First-principles data

* amorphous InGaZnO4 quenched at 3 K/ps, O atom (bonded to 1 Ga and 2 Zn; 2.72 Å from the defect) at an O vacancy (charge +2; the missing O was bonded to 2 Ga and 1 Zn; nearest metals Ga at 1.9 Å, Ga at 2.0 Å, Zn at 2.7 Å, Zn at 2.8 Å and Zn at 3.2 Å): HSE06 on r²SCAN geometries (remark: such values missed their lab check; a learned potential made the glass) electric quadrupole coupling constant C_Q of the O-17 nucleus 5.47 MHz